Computed values

Calculations on cobalt nickel silicide (CoNiSi4) (space group P4/mmm) with PBEsol yield an a-axis length of 3.774 Å, a unit cell dimension c of 5.364 Å, a mass per unit volume of 4.998 g/cc, an avg. NN distance rNN of 2.307 Å and an avg. distance from Ni to its 8 NNs of 2.328 Å. With revTPSS, we obtain for Ta substituting for V in HfVMo2 (space group P2/m) (25% Ta) a near-Fermi-level density of states (DOS, window half-width ≈ 0.4 eV) of 0.995 states/eV per atom.